DFT results

Lu₂Ti₄O₁₁ (C2/c), substitutional Nb impurity at the Ti site (NbTi), frac. coords [0.03, 0.48, 0.4], Wyckoff symbol 8f by r2SCAN with HSE06 band edges → emission linewidth at 300 K for hole capture by the 0 charge state 0.65 eV
lead zirconate titanate 50/50 (R3m), substitutional La impurity at the Pb site (LaPb), crystallographic site 3a located at 0, 0, 0.5 by DD-RSH-CAM (remark: further charges may be stable) → emission linewidth at 300 K for hole capture by the 0 charge state 0.63 eV